Computed values

crystal; symmetry; functional; work function φ [eV]
tetragonal Ti₅AlSb₂ (101); I4/mcm; DFT (r2SCAN); 3.9
orthorhombic Mg₂Pt₄Si₃ (101); Cmce; DFT (r2SCAN); 4.6
monoclinic Sc₂FeSi₂ (20-1); C2/m; DFT (r2SCAN); 3.1
A15 Mo₃Ge (111); Pm-3n; DFT (r2SCAN); 4.1